Fe3Co8Pd [P2/m], +1% biaxial strain in the (010) plane by DFT-PBEsol → cell volume per atom 11.1 Å³/atom
monoclinic ordered Mg0.75Cd0.125Zn0.125O [P2/m, No. 10], ε_biax = +1.5% in the (010) plane by HSE06@PBE → calculated smallest direct gap 4.256 eV
SrBaDySbO6 [F-43m] by DFT-PBE → formation enthalpy -2.62 eV atom⁻¹
trigonal As2MgSn [P3m1, No. 156] by revPBE (remark: doubtful) → G_H 16.77 GPa, Young's modulus (Voigt–Reuss–Hill average) 44.07 GPa, stiffness matrix element C11 69.39 GPa, stiffness matrix element C12 37.28 GPa, stiffness matrix element C13 19.61 GPa, stiffness matrix element C33 66.80 GPa